Computed values

Compound & Symmetry & Case & Functional & Result \\
\hline
SnGe2SiO8 & Cmmm & - & DFT (r2SCAN) & calculated smallest valence-to-conduction band gap at the same k-point 2.566 eV \\
BaTeF6 & Fdd2 & +2% [010] uniaxial strain, lateral dimensions fixed & DFT (r2SCAN) & average distance from each atom to its closest neighbor 2.125 Å; shortest Ba nearest-neighbour distance 2.612 Å; longest Ba bond length in the first coordination shell 3.121 Å \\